First-principles data

Calculations on dicobalt hexacarbonyl tert-butylacetylene adsorbed on hydroxylated hexagonal La2O3(0001), with 10.0 OH per nm² (molecular adsorption, coverage 0.83 nm⁻²) with r²SCAN+rVV10 (remark: one of several forms of this termination; the surface is metastable, as it has a lower form; a bond of the surface opens) yield a shortest bond from adsorbate C to surface La of 3.11 angstrom, a shortest bond from adsorbate O to surface La of 2.69 angstrom, a shortest bond from adsorbate C to surface O of 1.32 angstrom, a minimum H-bond length, surface O-H···O (H···acceptor distance) of 2.29 angstrom, a largest change in Co-C bond length on adsorption of 0.169 angstrom and a largest change in C-O bond length on adsorption of 0.105 angstrom.